Computed values

According to r2SCAN+rVV10, Zn/Hf co-substituted Al0.75Sc0.25N in the layered hexagonal phase, kept flat, with cation-site fractions of 4.17% and 4.17%, respectively (stress-free, Al32Sc12Hf2Zn2N48 SQS supercell, one configuration) (remark: the same calculation in HSE06 missed its lab check) has a calculated E_gap (counting any defect levels) of 2.17 eV. According to HSE06 on r2SCAN+rVV10 geometries, perovskite BaTiO3:Ce (1 Ce_Ti per 8 f.u.) (R3m phase, no external stress) (remark: not checked against measurements) has a calculated E_gap of 4.11 eV. According to HSE06 on r2SCAN+rVV10 geometries, Mg and Hf co-doped wurtzite AlN (16.7% and 16.7% of cation sites, respectively) ((0001)-oriented film at +3% epitaxial strain, biaxial, one Al32Mg8Hf8N48 special quasirandom structure, uniform switching through the hexagonal layered (h-BN-type) phase) has a calculated E_gap (at the transition state) of 2.05 eV. According to HSE06 on r2SCAN+rVV10 geometries, antipolar orthorhombic (Pbca) Hf0.5Zr0.5O2 with Y on 6.25% of the cation sites and W on 3.12% of the cation sites (stress-free, one quasi-random Zr15Hf14Y2WO64 cell) (remark: not checked against measurements) has a calculated E_gap (counting any defect levels) of 4.03 eV. According to HSE06 on r2SCAN+rVV10 geometries, gadolinium-doped HfO2 in the polar Pca2_1 phase, Gd on 6.25% of cation sites with compensating V_O on 1.56% of O sites (coherent with the (111) plane of the polar phase at +1% biaxial strain, in its own most stable orientation, one SQS supercell (Hf30Gd2O63)) (remark: not checked against measurements; 4f levels left out) has a calculated E_gap (counting any defect levels) of 4.95 eV. At the HSE06 on r2SCAN+rVV10 geometries level, aluminum-doped ZrO2 in the polar Pca2_1 phase, Al on 12.5% of cation sites with compensating V_O on 3.12% of O sites (coherent with the (111) plane of the polar phase at 0% biaxial strain, in its own most stable orientation, one SQS supercell (Zr28Al4O62)) (remark: not checked against measurements; the best-oriented polar phase is strongly distorted) shows a calculated E_gap (counting any defect levels) of 5.34 eV. At the r2SCAN+rVV10 level, wurtzite Al0.67Sc0.33N co-doped with Hf on 8.33% of cation sites and C on 8.33% of anion sites (stress-free, Al28Sc16Hf4C4N44 SQS supercell, one configuration) (remark: the same calculation in HSE06 missed its lab check) shows a calculated E_gap (counting any defect levels) of 2.46 eV. According to HSE06 on r2SCAN+rVV10 geometries, wurtzite Zn0.67Mg0.33O with Ce on 2.08% of the cation sites and compensating vacancies on 2.08% of the cation sites (stress-free, one quasi-random Zn30Mg16CeO48 cell) (remark: this method missed its lab check) has a calculated E_gap (counting any defect levels) of 2.99 eV. At the r2SCAN+rVV10 level, zinc and germanium co-doped AlN, rocksalt phase, at 4.17% and 4.17% of the cation sites, respectively (stress-free, Al44Zn2Ge2N48 SQS supercell, one configuration) (remark: the same calculation in HSE06 missed its lab check) shows a calculated E_gap (counting any defect levels) of 3.45 eV. According to HSE06, Mg and Mo co-doped wurtzite GaN (37.5% and 12.5% of cation sites, respectively) (stress-free, Ga24Mg18Mo6N48 SQS supercell, one configuration) (remark: this method missed its lab check) has a calculated E_gap (counting any defect levels) of 0.86 eV. At the HSE06 on r2SCAN+rVV10 geometries level, magnesium-doped Hf0.25Zr0.75O2 in the polar Pca2_1 phase, Mg on 6.25% of cation sites with compensating V_O on 3.12% of O sites (no applied stress, Zr23Hf7Mg2O62 quasirandom supercell (one configuration), homogeneous reversal via polar-spacer layer interchange) shows a calculated E_gap (at the transition state) of 5.36 eV. At the PBEsol level, Zn/W co-doped zinc-blende GaN (12.5% Zn and 4.17% W, as fractions of cation sites) (stress-free, Ga40Zn6W2N48 SQS supercell, one configuration) (remark: the same calculation in HSE06 missed its lab check) shows a calculated E_gap (counting any defect levels) of 0.82 eV.